First-principles data

| formula | system | method | remark | result |
|---|---|---|---|---|
| InGaZnO₄ (amorphous) | O atom (of a hydroxyl; neighbours Ga at 1.88 Å (which has 4 O), Zn at 2.06 Å (5 O); H at 0.992 Å; 0.99 Å from the defect) at interstitial H (charge +1; as a hydroxyl; nearest metals Zn at 2.3 Å, Ga at 2.4 Å, Zn at 2.8 Å, In at 3.0 Å and Ga at 3.1 Å) | r2SCAN with a full core hole | such values missed their lab check; a learned potential made the glass; the structure isn't a minimum in HSE06; includes a lasting rearrangement of the glass | shift in the O K-edge absorption threshold with respect to the same atom without the defect 2.02 eV; shift of the intensity-weighted mean energy of the O K-edge absorption vs. the same atom with the defect absent 0.89 eV |
| a-InGaZnO (In:Ga:Zn = 1:3:6) | O atom (bonded to 1 In, 1 Ga and 1 Zn; 3.62 Å from the defect) at interstitial H (charge -1; as a hydroxyl; nearest metals Ga at 2.4 Å, Zn at 2.6 Å, In at 2.7 Å, In at 2.7 Å and Zn at 3.0 Å) | DFT-r2SCAN | such values missed their lab check; a learned potential made the glass; metals trap two of the electrons, and in HSE06 such forms are almost never as stable as charge +1 | nuclear quadrupole coupling constant C_Q of ¹⁷O 3.61 MHz; η (EFG) 0.83 |
| gaseous MoH(OH)Cl4 | - | ωB97X-D3(BJ) | - | electric dipole moment 0.21 D |
| gas-phase oxygen transfer Ir(acac) + N2O → IrO(acac) + N2 | acac: acetylacetonate | PW6B95-D3(BJ)//ωB97X-D3(BJ) | the same calculation in ωB97M-V missed its lab check on activation energies; strong spin-orbit coupling is left out | H(TS) − H(separated reactants) at 298 K on the triplet (S = 1) surface 4.8 kJ mol⁻¹ |
| AlH₂(N(CH₃)₂)* decomposition to AlH₂* and N(CH₃)₂* over W(110) | - | harmonic transition-state theory on rev-vdW-DF2 | this method missed its lab check on barriers | log10 of the forward rate constant in s⁻¹ at 200 °C 8.5; log10 of the forward rate constant in s⁻¹ at 300 °C 9.4; log10 of the forward rate constant in s⁻¹ at 400 °C 10.0; log10(k_rev/s⁻¹) at 300 °C, per site at unit coverages 8.0; log10 of the reactive sticking coefficient at 300 °C 0.0 |
| reaction GaCl(NH₃)(g) + e⁻ → GaCl⁻(g) + NH₃⁺(g) + e⁻ | - | CCSD(T)//ωB97X-D3(BJ) | not checked against measurements | thermochemical threshold at 0 K 10.31 eV |
| w-ZnO:Mg with Mg at 66.7% of cation sites | (0001) film at +1% biaxial strain, one quasi-random Mg32Zn16O48 cell, single domain | DFT-r2SCAN | not checked against measurements | second-order elastic constant C11 200 GPa; second-order elastic constant C12 107 GPa; second-order elastic constant C13 101 GPa; second-order elastic constant C33 139 GPa; second-order elastic constant C44 56 GPa |
| polar orthorhombic (Pca21) HfO₂ with In on 3.12% of the cation sites and Ta on 3.12% of the cation sites | stress-free, one quasi-random Hf30InTaO64 cell, single domain, axis 1 the long one and 3 along the polarization as counted from fluorite | DFT (LDA) | not checked against measurements | second-order elastic constant C44 95 GPa; second-order elastic constant C55 100 GPa; second-order elastic constant C66 142 GPa |
| gas-phase reaction cyclo[CH(SiH3)CHCHCHCH] → cyclo[C(SiH3)CHCHCHCH] + H | - | optB88-vdW//PBE0-D3(BJ) | not checked against measurements | molar enthalpy of reaction at 298 K 345.1 kJ mol⁻¹ |
| reaction TiI₄(g) + e⁻ → TiI₃⁺(g) + I⁻(g) + e⁻ | - | ωB97M-V//ωB97X-D3(BJ) | not checked against measurements | thermochemical threshold at 0 K 7.73 eV |
| third transition state in the aqueous cleavage of the Si-O bond of Si(CH3)(OH)2-OSiH3 (a cluster model of a low-k organosilicate) by HF with acetic acid | 3 further explicit waters, etchant at 1 mol/L, its parts already together, associative path; at this point: Si-O breaks and 2 H transfers | ωB97M-V/SMD//B3LYP-D4 | - | Wiberg index of the scissile Si–O bond to the leaving group 0.35; IAO partial charge of the central Si 1.85 e; partial charge on the leaving oxygen from intrinsic atomic orbital analysis -0.86 e |
| aqueous cleavage of the Ga-O bond of Ga(OH)2(H2O)-OZn(OH)(H2O)2 (a cluster model of an oxide of In, Ga, Zn or Sn, such as IGZO or ITO) by F⁻ | 3 further explicit waters, etchant at 1 mol/L, a path on which the metal first binds the new group | ωB97M-V/SMD//B3LYP-D4 | this method missed its lab check; includes the metal's uptake of water; the metal may hold too few waters; forms with a further bridge, which can be much lower, were left out | E_elec(RC) rel. to isolated reactants -80.5 kJ mol⁻¹; electronic energy of TS1 (Ga–F bond formation) relative to the isolated reactants -59.2 kJ mol⁻¹; relative electronic energy of the intermediate with the bond uncleaved and a new ligand other than water at the metal center (separated reactants = 0) -78.4 kJ mol⁻¹; electronic energy of the second transition state (Ga–O bond breaking) with respect to the isolated reactants -50.2 kJ mol⁻¹; E_el(product complex) − E_el(separated reactants) -63.7 kJ mol⁻¹ |
| a-SiO₂ (1.4 free OH nm⁻²) | etch step (*O)3SiF + HF(g) + H2O(g) → (*O)2SiF2 + *OH + H2O(g) (HF breaking the Si-O back bond, with H2O as the proton's relay), at the Si that starts bonded to F at 1.58, O at 1.62, O at 1.64 and O at 1.66 Å, whose 1.66 Å bond breaks, 1.45 nm² cell | transition-state theory on r2SCAN+rVV10 | this method missed its lab check on barriers; a lower adsorbed state, with the proton already passed, may exist; one patch of a glass that a learned potential made; one site of one small amorphous model; the surface is metastable, as it has a lower form | log₁₀ of the surface reaction rate constant k (s⁻¹) from the adsorbed state at 25 °C 6.2; log₁₀ of the surface reaction rate constant k (s⁻¹) from the adsorbed state at 250 °C 8.7; log₁₀ of the surface reaction rate constant k (s⁻¹) from the adsorbed state at 600 °C 10.0 |
| the gas-phase dissociative electron attachment e⁻ + AsH2(OEt) → AsH2 + OEt⁻ | - | ωB97M-V//ωB97X-D3(BJ) | not checked against measurements | thermochemical threshold at 0 K 1.22 eV |
| substitutional N on the O site in amorphous Ga-Zn-O (Ga:Zn = 5:1) | at an O site originally bonded to Ga at 1.85 Å, Ga at 1.85 Å, Ga at 1.89 Å | DFT-r2SCAN | a learned potential made the glass; not checked against measurements, and a related check on crystals missed; one site in one model | reaction energy E_r for occupying the vacant O site from ½N₂ (charge state going from 0 to -1, electron chemical potential at the CBM, negative if downhill) -0.79 eV; reaction energy E_r for occupying the vacant O site from ½N₂ (charge state going from +2 to -1, electron chemical potential at the CBM, negative if downhill) -0.65 eV |
| gaseous IrH(CO)2 | name: dicarbonylhydridoiridium | ωB97M-V without VV10//ωB97X-D3(BJ) | not checked against measurements | static electronic polarizability (α_xx + α_yy + α_zz)/3 11.0 Å^3 |